With HSE06, we obtain for Ag₂Ba₂Te₃ (C2/m) (temperature: 300) a lattice thermal conductivity in its best direction at 300 K by the Boltzmann equation in HSE06 of 0.62 W/(m K), a mean lattice thermal conductivity with one isotope of each element at 300 K by the Boltzmann equation in HSE06 of 0.51 W/(m K), a share of the heat-carrying phonons' scattering that is by four-phonon collisions at 300 K by the Boltzmann equation in HSE06 of 17.8 %, a free path beyond which half of the heat is carried at 300 K by the Boltzmann equation in HSE06 of 14.8 nm, a lattice thermal conductivity along a at 300 K by the Boltzmann equation in HSE06 of 0.48 W/(m K) and a lattice thermal conductivity along b at 300 K by the Boltzmann equation in HSE06 of 0.62 W/(m K).
With HSE06, we obtain for CaN₆ (Fddd) a lattice thermal conductivity in its best direction at 300 K by the Boltzmann equation in HSE06 of 2.50 W/(m K).
Calculations on LaLiF₄ (I4₁/a) with HSE06 yield a lattice thermal conductivity in its best direction at 300 K by the Boltzmann equation in HSE06 of 3.89 W/(m K).
Calculations on alpha-PbO2-type GeO₂ (Pbcn) with HSE06 yield a lattice thermal conductivity in its best direction at 300 K by the Boltzmann equation in HSE06 of 30.63 W/(m K) and a rise in the lattice thermal conductivity in HSE06 at 300 K with one isotope of each element of 3.77 %.
Calculations on ZrSr₆O₈ (Fm3̄m) with HSE06 yield a lattice thermal conductivity in its best direction at 300 K by the Boltzmann equation in HSE06 of 4.47 W/(m K).
With HSE06, we obtain for Cu₃PSe₂S₂ (C2) (temperature: 300) a lattice thermal conductivity in its best direction at 300 K by the Boltzmann equation in HSE06 of 2.59 W/(m K), a mean lattice thermal conductivity with one isotope of each element at 300 K by the Boltzmann equation in HSE06 of 2.25 W/(m K), a share of the heat-carrying phonons' scattering that is by four-phonon collisions at 300 K by the Boltzmann equation in HSE06 of 13.0 %, a free path beyond which half of the heat is carried at 300 K by the Boltzmann equation in HSE06 of 61.0 nm, a lattice thermal conductivity along a at 300 K by the Boltzmann equation in HSE06 of 2.59 W/(m K) and a lattice thermal conductivity along b at 300 K by the Boltzmann equation in HSE06 of 1.91 W/(m K).
With HSE06, we obtain for AlZn₂CuTe₄ (I4̄2m) a lattice thermal conductivity in its best direction at 300 K by the Boltzmann equation in HSE06 of 9.98 W/(m K).
Calculations on ZnNdAsO (P4/nmm) with HSE06 yield a lattice thermal conductivity in its best direction at 300 K by the Boltzmann equation in HSE06 of 7.89 W/(m K) and a rise in the lattice thermal conductivity in HSE06 at 300 K with one isotope of each element of 1.3 %.
Calculations on ZnAlPSe (Pmm2) (temperature: 300, grain: 20) with HSE06 yield a lattice thermal conductivity in its best direction at 300 K by the Boltzmann equation in HSE06 of 23.77 W/(m K), a mean lattice thermal conductivity with one isotope of each element at 300 K by the Boltzmann equation in HSE06 of 22.27 W/(m K), a share of the heat-carrying phonons' scattering that is by four-phonon collisions at 300 K by the Boltzmann equation in HSE06 of 10.0 %, a free path beyond which half of the heat is carried at 300 K by the Boltzmann equation in HSE06 of 222.1 nm, a lattice thermal conductivity along a at 300 K by the Boltzmann equation in HSE06 of 23.77 W/(m K) and a lattice thermal conductivity along b at 300 K by the Boltzmann equation in HSE06 of 23.52 W/(m K).
With HSE06, we obtain for CaZn2N2 (P-3m1) a lattice thermal conductivity in its best direction at 300 K by the Boltzmann equation in HSE06 of 10.85 W/(m K).
With HSE06, we obtain for AlGaN₂ (Pna2₁) (temperature: 300) a lattice thermal conductivity in its best direction at 300 K by the Boltzmann equation in HSE06 of 113.82 W/(m K), a mean lattice thermal conductivity with one isotope of each element at 300 K by the Boltzmann equation in HSE06 of 116.43 W/(m K), a share of the heat-carrying phonons' scattering that is by four-phonon collisions at 300 K by the Boltzmann equation in HSE06 of 1.9 %, a free path beyond which half of the heat is carried at 300 K by the Boltzmann equation in HSE06 of 815.3 nm, a lattice thermal conductivity along a at 300 K by the Boltzmann equation in HSE06 of 110.48 W/(m K) and a lattice thermal conductivity along b at 300 K by the Boltzmann equation in HSE06 of 111.13 W/(m K).
With HSE06, we obtain for ilmenite-type SnZnO₃ a lattice thermal conductivity in its best direction at 300 K by the Boltzmann equation in HSE06 of 7.18 W/(m K).
With HSE06, we obtain for Al₂BaSb₂O₇ (R32) a lattice thermal conductivity in its best direction at 300 K by the Boltzmann equation in HSE06 of 3.16 W/(m K).
Calculations on chalcopyrite InLiTe₂ (I4̄2d) with HSE06 yield a lattice thermal conductivity in its best direction at 300 K by the Boltzmann equation in HSE06 of 7.01 W/(m K).
Calculations on olivine-type CaYGaO4 (Pnma) (temperature: 300) with HSE06 yield a lattice thermal conductivity in its best direction at 300 K by the Boltzmann equation in HSE06 of 10.71 W/(m K), a mean lattice thermal conductivity with one isotope of each element at 300 K by the Boltzmann equation in HSE06 of 9.25 W/(m K), a share of the heat-carrying phonons' scattering that is by four-phonon collisions at 300 K by the Boltzmann equation in HSE06 of 3.1 %, a free path beyond which half of the heat is carried at 300 K by the Boltzmann equation in HSE06 of 67.8 nm, a lattice thermal conductivity along a at 300 K by the Boltzmann equation in HSE06 of 7.34 W/(m K) and a lattice thermal conductivity along b at 300 K by the Boltzmann equation in HSE06 of 10.71 W/(m K).
Calculations on calcite-type GaBO₃ with HSE06 yield a lattice thermal conductivity in its best direction at 300 K by the Boltzmann equation in HSE06 of 15.87 W/(m K) and a rise in the lattice thermal conductivity in HSE06 at 300 K with one isotope of each element of 1.88 %.
Calculations on InP₃O₉ (P1̄) (temperature: 300) with HSE06 yield a lattice thermal conductivity in its best direction at 300 K by the Boltzmann equation in HSE06 of 2.92 W/(m K), a mean lattice thermal conductivity with one isotope of each element at 300 K by the Boltzmann equation in HSE06 of 2.68 W/(m K), a share of the heat-carrying phonons' scattering that is by four-phonon collisions at 300 K by the Boltzmann equation in HSE06 of 33.2 %, a free path beyond which half of the heat is carried at 300 K by the Boltzmann equation in HSE06 of 13.2 nm, a lattice thermal conductivity along a at 300 K by the Boltzmann equation in HSE06 of 2.51 W/(m K) and a lattice thermal conductivity along b at 300 K by the Boltzmann equation in HSE06 of 2.69 W/(m K).
With HSE06, we obtain for defect chalcopyrite Ga₂ZnS₄ (temperature: 300) a lattice thermal conductivity in its best direction at 300 K by the Boltzmann equation in HSE06 of 18.94 W/(m K), a mean lattice thermal conductivity with one isotope of each element at 300 K by the Boltzmann equation in HSE06 of 16.03 W/(m K), a share of the heat-carrying phonons' scattering that is by four-phonon collisions at 300 K by the Boltzmann equation in HSE06 of 8.1 %, a free path beyond which half of the heat is carried at 300 K by the Boltzmann equation in HSE06 of 179.1 nm, a lattice thermal conductivity along a at 300 K by the Boltzmann equation in HSE06 of 13.78 W/(m K) and a lattice thermal conductivity along b at 300 K by the Boltzmann equation in HSE06 of 13.78 W/(m K).
Calculations on V₂Mg₃O₈ (Cmce) with HSE06 yield a lattice thermal conductivity in its best direction at 300 K by the Boltzmann equation in HSE06 of 8.69 W/(m K).
Calculations on Al3O3(PO4) (R3m) with HSE06 yield a lattice thermal conductivity in its best direction at 300 K by the Boltzmann equation in HSE06 of 14.08 W/(m K).
Calculations on calcium ferrite-type CaAl2O4 (Pnma) with HSE06 yield a lattice thermal conductivity in its best direction at 300 K by the Boltzmann equation in HSE06 of 21.48 W/(m K).
With HSE06, we obtain for scheelite-type MoSrO₄ (I4₁/a) a lattice thermal conductivity in its best direction at 300 K by the Boltzmann equation in HSE06 of 3.19 W/(m K).
Calculations on Ga₅As₃Te₃ (Pmm2) (temperature: 300) with HSE06 (remark: k-mesh untested) yield a lattice thermal conductivity in its best direction at 300 K by the Boltzmann equation in HSE06 of 9.81 W/(m K), a mean lattice thermal conductivity with one isotope of each element at 300 K by the Boltzmann equation in HSE06 of 5.79 W/(m K), a lattice thermal conductivity along a at 300 K by the Boltzmann equation in HSE06 of 9.81 W/(m K), a lattice thermal conductivity along b at 300 K by the Boltzmann equation in HSE06 of 3.30 W/(m K) and a lattice thermal conductivity along c at 300 K by the Boltzmann equation in HSE06 of 3.80 W/(m K).
Calculations on LaKTe₂ (R3̄m) with HSE06 yield a lattice thermal conductivity in its best direction at 300 K by the Boltzmann equation in HSE06 of 2.85 W/(m K) and a rise in the lattice thermal conductivity in HSE06 at 300 K with one isotope of each element of 1.36 %.